Computed values

Compound  Symmetry  Case  Functional  Remark  Result
aluminum nitride  -  substitutional platinum impurity at the aluminum site, charge 0, spin 3/2, about C3v symmetry, nucleus: Pt with 4 N at 2.09 to 2.10 Å, part of the defect and with the most spin  PBEsol on HSE06 geometries  transition-metal guests' couplings missed their lab check; much of the isotropic part may be the PAW potential's error; the orbital term is left out, and may be large  isotropic ¹⁹⁵Pt hyperfine coupling a -567 MHz
zinc(II) oxide  -  complex formed by a substitutional sulfur impurity at the oxygen site and a substitutional lithium impurity at the zinc site, lowest formation energy configuration for each q  r2SCAN  not checked against measurements  lowest principal value of the elastic dipole (positive if it expands the crystal) (charge +1, Fermi level at the valence band top) 3.6 eV; middle principal value of the elastic dipole (positive if it expands the crystal) (charge +1, Fermi level at the valence band top) 11.7 eV; highest principal value of the elastic dipole (positive if it expands the crystal) (charge +1, Fermi level at the valence band top) 15.5 eV
amorphous Si2N2O with 1.7 NH2, 3.4 OH and 3.4 NH per nm²  -  C atom (bonded to 3 H and O; one of 4 alike) of intact adsorbed Hf(OMe)4, coverage 0.85 per nm²  PBEsol ΔSCF on r2SCAN+rVV10 geometries  its lab check passed, but had no case like this; one small patch, and a learned potential made the glass; the surface is metastable, as it has a lower form  core-level C 1s binding energy (from the vacuum level of the adsorbate-free surface, calibrated to one measured line) 291.12 eV
vacant O site near the interface of orthorhombic-phase HfO2(100) on amorphous Al2O3  -  at a depth of 3.9 Å in amorphous Al2O3 from interface 2, 3-fold coordinated by Al  HSE06  one site in one model  net spin moment (charge state 0) 0.00 μB; shortest distance across the vacancy, Al-Al (charge state 0) 2.68 Å
β-silicon nitride  -  complex formed by a substitutional magnesium impurity at the silicon site and a substitutional hafnium impurity at the silicon site, lowest formation energy configuration for each q  DD-r2SCAN  not checked against measurements  transition level above valence band (-1/-2) 2.16 eV; pressure coefficient of the transition level's height above the valence band (-1/-2) 7 meV/GPa; pressure coefficient of the transition level's depth below the conduction band (-1/-2) 7 meV/GPa
decomposition of adsorbed NiCl2 to adsorbed NiCl and adsorbed Cl on silicon-terminated NiSi2(111) with 15.6 preadsorbed silicon atoms per square nanometer  -  1.15 nm² surface supercell  optB88-vdW//rev-vdW-DF2  the same calculation in rev-vdW-DF2 missed its lab check on clean surfaces' barriers; an adsorbed state may be short-lived; it may split as it lands  activation barrier from the adsorbed reactant 0.02 eV
CH3CH(CH3)OH(ads) → CH3CH(CH3)O(ads) + H(ads) on C54-TiSi2(131) (Si/Ti termination, a < b < c)  -  -  optB88-vdW//rev-vdW-DF2  not checked against measurements  reaction energy (each species adsorbed separately) -0.78 eV
single Si vacancy in the near-interface region of SiO2 on (111)-oriented Si  -  1.9 Å into the Si from interface 1, at a site bonded to 4 Si  HISS  one site in one model; a nearby site is lower; a lower state of another sort isn't counted; the same calculation in HSE06 missed its lab check  transition level above valence band of Si (+1/0) 0.54 eV
rhodium interstitial in amorphous GeS2  -  in the -1 charge state, mean over the most stable site of each cell  r2SCAN  a learned potential made the glass; the guest binds to a flaw of the glass in some cells  Bader charge of Rh 0.09 e; net spin moment 0.0 μB
quartz (silicon dioxide)  P3_221  complex formed by a substitutional tin impurity at the silicon site and a substitutional magnesium impurity at the silicon site, charge -1, spin 1/2, about C1 symmetry, nucleus: Si with 4 O at 1.60 to 1.62 Å, 4.62 Å from the atom with the most spin  HSE06  HSE06, which gave the structure, may spread the hole too far  net spin on the atom (in its Voronoi cell) 0.000 electrons
extra Y atom in amorphous fluorosilicate glass (SiOF) with 7% F  -  charge +3, Fermi level at the gap centre, ⟨lowest-energy site⟩ averaged over the simulation cells  DD-PBE0 on r2SCAN geometries  not checked against measurements; the glass is a bond-switching model  solution energy (against a free Y atom) -4.89 eV
a-InGaZnO (In:Ga:Zn = 10:1:1)  -  O atom (bonded to 2 In, 1 Ga and 1 Zn; 3.03 Å from the defect) at an O vacancy (charge 0; the missing O was bonded to 3 In and 1 Ga; nearest metals Ga at 1.7 Å, In at 1.9 Å, In at 2.4 Å, In at 2.9 Å and In at 3.5 Å)  r2SCAN  not checked against measurements; a learned potential made the glass; with the core hole its sign may differ  initial-state O 1s binding-energy shift (relative to its element's mean in the defect-free film) 0.56 eV; initial-state O 1s binding-energy shift (relative to the same atom without the defect) -0.11 eV
alpha-Al2O3  R-3c  C on Al's site next to Ga on Al's site, charge +3, C1 symmetry, local vibrational mode: the 3rd highest of 3, mostly of atoms other than the defect's C  HSE06 at r2SCAN's lattice  its lab check passed, but had no case like this  harmonic wavenumber 1079 cm-1
a-HfO2 with OH coverage of 6.7 nm⁻²  -  F atom (bonded to 2 Hf of the surface) of reacted ClF3 (split into ClF (with no bond to the surface) and 2 × F (on Hf)), adsorbate coverage of 0.84 per nm²  PBEsol ΔSCF on r2SCAN+rVV10 geometries  not checked against measurements; one small patch, and a learned potential made the glass; other products may be lower  core-level F 1s binding-energy shift (relative to F bonded to Cl in gaseous ClF3, a mean over 3 such atoms) -4.30 eV
BPSG with an atomic ratio B:P:Si = 3:2:14 (modeled as Si28B6P4O75)  -  reaction P=O + H2 → P(H)-OH of one molecule with one P=O bond, at one 1.46 Å bond picked for a low transition state, with the attacked P bonded to O at 1.46, O at 1.56, O at 1.57 and O at 1.58 Å, and the double bond's O to 1 P  r2SCAN+rVV10  the glass is a bond-switching model  theoretical gap of the cell at Γ (before the molecule comes) 5.61 eV; theoretical gap of the cell at Γ (with the molecule beside it, before it reacts) 5.75 eV; theoretical gap of the cell at Γ (in the product) 5.47 eV
amorphous Ga-Zn-O with Ga:Zn = 2:1  -  Ga atom (bonded to 5 O; 3.61 Å from the defect) at an O vacancy (charge 0; the missing O was bonded to 3 Ga; nearest metals Ga at 1.4 Å, Ga at 1.5 Å, Ga at 2.8 Å, Ga at 3.4 Å and Ga at 3.6 Å)  LAK on r2SCAN geometries  such values missed their lab check; a learned potential made the glass; includes a lasting rearrangement of the glass  quadrupole coupling C_Q of ⁷¹Ga -15.5 MHz
hydroxylated hexagonal La2O3(0001), with 10.0 OH per nm²  -  O atom (in C2H3O2; bonded to C, and to 2 La of the surface; accepting an H bond from O) of the adsorbed product of the step OH* + AcOH → OAc* + H2O, coverage 0.83 per nm²  r2SCAN ΔSCF on r2SCAN+rVV10 geometries  not checked against measurements; one of several forms of this termination; the surface is metastable, as it has a lower form; the product may have lower forms; a little less sure, as it converged slowly  core-level O 1s binding-energy shift (relative to O bonded to C in gaseous AcOH) -2.55 eV; final-state (screening) part of the O 1s shift (relative to O bonded to C in gaseous AcOH) -1.91 eV
Si0.5Ge0.5(100)-(2×1), with one Cl on each dimer atom  -  etch step (*Ge)(*Si)SiCl2 + HCl(g) → (*Ge)SiCl3 + *SiH (HCl breaking the Si-Si back bond; once the site has reacted with 1 HCl), 1.22 nm² cell  rev-vdW-DF2//r2SCAN+rVV10  not checked against measurements; includes the strain of a crowded layer; one random arrangement of the alloy  adsorption energy before reaction (negative if bound) -0.17 eV
tantalum hemicarbide  P-3m1  Sb solute, chemical-potential range limited by precipitation of the pure elements or by vacancies forming spontaneously, without other compounds as competing phases  RPBE on r2SCAN geometries  not checked against measurements  equilibrium activation energy of diffusion as an interstitial, from its most stable site (Ta-rich) 7.47 eV; equilibrium activation energy of diffusion as an interstitial, from its most stable site (C-rich) 8.46 eV
SiH3N(CH3)2/IrSi(011) (b < a < c setting, Si-terminated) with 7.6 Si/nm² preadsorbed  -  1.57 nm² surface supercell  optB88-vdW//rev-vdW-DF2  the same calculation in rev-vdW-DF2 missed its lab check on clean surfaces; a pose with a barely broken bond is lower; an adsorbed state may be short-lived; it may split as it lands  change in adsorption energy from the clean surface (positive if weaker) 0.47 eV
As3≡Ga• dangling bond near the Al2O3/In0.5Ga0.5As(110) interface  -  1.2 Å into the In0.5Ga0.5As from interface 1, the upper (110) face of In0.5Ga0.5As against Al2O3, total charge -1, reaction: Ga-H + H in a bond of the channel → bare Ga + H2  HSE06  one path at one site in one model; the atom ends bonded to another, not bare; the bonds that change differ from those named; not checked against measurements  reverse barrier 1.02 eV; reaction energy (final less initial state) -0.11 eV
wz-GaN:Sr,Sn with 8.33% Sr and 8.33% Sn as percentages of all cation sites  -  cell and ions relaxed to zero stress, one Ga40Sr4Sn4N48 SQS cell, single ferroelectric domain  r2SCAN  not checked against measurements  elastic constant C11 291 GPa; elastic constant C12 119 GPa; elastic constant C13 97 GPa; elastic constant C33 310 GPa; elastic constant C44 79 GPa
(111) surface of silicon with one F atop every top-layer Si atom  -  etch step (*Si)SiF3 + Br(g) → *Si• + SiBrF3(g) (Br• breaking the last Si-Si back bond; once the site has reacted with 2 F2), surface unit cell of 1.15 nm²  transition-state theory on rev-vdW-DF2//r2SCAN+rVV10  r2SCAN+rVV10 missed its lab check on barriers; an adsorbed atom starts beneath the surface; semilocal DFT tends to lower or remove radicals' barriers  log10 of the rate constant of crossing the barrier in s⁻¹ (from the adsorbed state, 25 °C) 9.2
an N vacancy with added Cl near the interface of Si3N4 on Si(001)  -  0.1 Å into the Si from interface 1  HSE06  one site in one model; one charge is only metastable; includes a wider rearrangement of the stack; this method missed its lab check  transition level above valence band of Si (-1/-2) 1.50 eV
amorphous Nb2O5 network  -  reaction Nb-O + CH3OH → Nb-OCH3 + H-O of one molecule with one Nb-O bond, single 3.39 Å bond picked for low TS energy, attacked Nb 5-fold coordinated by O, leaving O 2-fold coordinated by Nb with its other bonds at 113° and 134° to this one  rev-vdW-DF2 on r2SCAN+rVV10 geometries  barely checked against measurements; a learned potential made the glass; other bonds change too; probably about 0.2 eV too low, to judge by coupled cluster on molecules; the search is unsure in glasses with a metal; the attacked bond doesn't fully break; counted from a lower form of the glass  transition-state energy (relative to the free gas and the empty glass) -0.28 eV
gaseous GaMe2(SMe)  -  name: (methanethiolato)dimethylgallium  binary-encounter-Bethe (BEB) theory on G0W0 levels//ωB97X-D3(BJ)  this method missed its lab check  peak total electron-impact ionization cross section 17.0 Å²
Pt(111)-(2×2) with 0.25 ML of O in fcc sites  -  surface Pt atom (bonded to 9 Pt, and to Ru of the adsorbate; 0.8 Å below the adsorbate-free surface's top heavy atom) beside the adsorbed product of the step RuCp2 → C10H9Ru* + H* (RuCp2 dissociates at a C-H bond of a ring), adsorbate coverage of 0.94 per nm²  r2SCAN on r2SCAN+rVV10 geometries  the program warned about the relaxation's electronic state; the product may have lower forms  Bader charge of Pt (ground state) -0.03 e; Bader charge of Pt (with the core hole, counting its charge) 0.02 e
a-InGaZnO (In:Ga:Zn = 1:4:1)  -  O atom (bonded to 3 Ga; 3.71 Å from the defect) at an O vacancy holding one H (charge -1; as H on metal; the missing O was bonded to 1 In, 2 Ga and 1 Zn; nearest metals Zn at 2.1 Å, In at 2.2 Å, Ga at 2.2 Å, Ga at 2.8 Å and Zn at 3.1 Å)  HSE06 on r2SCAN geometries  such values missed their lab check; a learned potential made the glass; it may ionize in a larger cell; metals trap two of the electrons, and in HSE06 such forms are almost never as stable as charge +1  quadrupole coupling C_Q of ¹⁷O 2.57 MHz
the transition state of the gas-phase ligand exchange Rh(hfac)(CO)2 + SiH2Cl2 → RhCl(CO)2 + SiH2ClOC(CF3)(CHC(CF3)(O))  -  singlet path; hfac: hexafluoroacetylacetonate  ωB97X-D3(BJ)  -  Si-O distance (forming bond) 1.82 Å; Si-O Mayer bond order (forming bond) 0.64
ordered Ga0.875Al0.125As  F-43m  substitutional phosphorus impurity at the gallium site, ordered compound, not a random alloy, Wyckoff site 4a, 4 × As at d_avg = 2.46 Å  r2SCAN with HSE06 band edges  -  zero phonon line (electron capture at charge +2) 0.89 eV; relaxation energy (electron capture at charge +2) 0.19 eV; mean phonon energy (electron capture at charge +2) 22 meV; lower bound on the Huang Rhys factor (electron capture at charge +2) 8.5; classical barrier to nonradiative capture (electron capture at charge +2) 0.64 eV; emission width at 300 K (electron capture at charge +2) 0.24 eV
a-InGaZnO (In:Ga:Zn = 1:3:6)  -  O atom (neighbours Ga at 1.84 Å (which has 4 O), Zn at 1.95 Å (4 O), Zn at 1.97 Å (5 O), Zn at 2.35 Å (5 O)), sample 5, generated by quenching, no defect introduced, smeared by 1 eV, energy axis anchored to the peak position measured for ZnO  r2SCAN with a full core hole  such values missed their lab check; a learned potential made the glass  onset of the O K-edge absorption (where the cross-section reaches 0.25 Mb) 532.60 eV; centroid of the O K-edge absorption (over 528 to 548 eV) 538.46 eV; peak energy of the O K-edge absorption (1st of 3 peaks) 534.9 eV; peak energy of the O K-edge absorption (2nd of 3 peaks) 542.7 eV; peak energy of the O K-edge absorption (3rd of 3 peaks) 546.2 eV
single Hf atom adsorbed on clean MgO(100)  -  -  r2SCAN+rVV10  -  distance to the nearest O atom (at the easiest hop's saddle) 2.45 Å; height above the clean surface's outermost atom (at the easiest hop's saddle) 2.15 Å; Bader charge (at the easiest hop's saddle) 0.04 e; magnitude of its Hirshfeld spin moment (at the easiest hop's saddle) 1.62 μB